| Compound | Symmetry | Theory | Ga 4p orbital occupancy per atom | E_F-referenced center of mass of the occupied Ga 4p partial DOS [eV] |
|---|---|---|---|---|
| Y5NiGa2 | Pbam | r²SCAN | 2.6 | -1.41 |